{"formula": "Fe3(AsO4)2(O2)4", "sg": "P-1", "xc": "r2SCAN+U", "valence-band separation E_v1 − E_v2 within the VBM spin channel [eV]": 0.05}
{"formula": "LiFeCr4O8", "sg": "F-43m", "xc": "r2SCAN with spin–orbit coupling", "m_orb(Fe) for M ∥ [1 −1 −1] [μ_B]": 0.024, "m_orb(Fe) for M ∥ [110] [μ_B]": 0.026}
{"formula": "Rb6PaO6", "sg": "R-3", "xc": "hybrid DFT (HSE06)", "size of the largest magnetic moment inside any oxygen atomic sphere [μ_B]": 0.36}
{"formula": "SrHfO3", "sg": "Pnma", "case": "interstitial O, in the growth that favours it most", "xc": "r2SCAN with HSE06 band edges", "remark": "further charges may be stable", "defect formation enthalpy with the Fermi energy at midgap [eV]": 1.66}
{"formula": "CuAl3P2Se2", "sg": "P-4m2", "xc": "GW (G₀W₀@r2SCAN)", "theoretical direct band gap [eV]": 2.16, "theoretical fundamental gap including spin–orbit effects [eV]": 2.14, "theoretical direct band gap with SOC [eV]": 2.14}
{"formula": "Rb6OCl3", "sg": "R-3c", "xc": "r2SCAN+rVV10", "number of interstitial electrons per formula unit": 0.42}
{"formula": "aragonite-type LaBO3", "xc": "GW (G₀W₀@r2SCAN)", "theoretical bandgap [eV]": 7.52}
{"formula": "Cd(0001) on B-ended NbB2(0001) (aluminium diboride structure)", "xc": "r2SCAN+rVV10", "work of adhesion (capped at twice the metal surface energy) [J/m^2]": 1.04}
{"formula": "ordered Mg0.5Hg0.5Br2", "sg": "R-3m", "xc": "r2SCAN+rVV10", "EFG tensor eigenvalue V_zz for Hg [×10²¹ V/m²]": -1.77, "asymmetry parameter of the electric field gradient at Hg": 0.00}
{"formula": "Y4Ga3Sn", "sg": "Imm2", "xc": "DFT (r2SCAN)", "EFG tensor eigenvalue V_zz for Sn [×10²¹ V/m²]": -10.5, "asymmetry parameter of the electric field gradient at Sn": 0.22}
{"formula": "YMg4Cu", "sg": "Cmmm", "case": "neutral Y vacancy, site 4g at 0.3 0 0, Y-rich", "xc": "DFT (r2SCAN)", "remark": "ends as Mg on Y's site, 4.1 Å from a vacancy of Mg", "Δμ_tot [μ_B]": 0.0}
{"formula": "Ba3Sc4O9", "sg": "R-3m", "case": "O self-interstitial", "xc": "r2SCAN with HSE06 band edges", "remark": "further charges may be stable", "(0/−2) charge transition level above the VBM [eV]": 1.76, "(0/−2) charge transition level below the CBM [eV]": 3.20}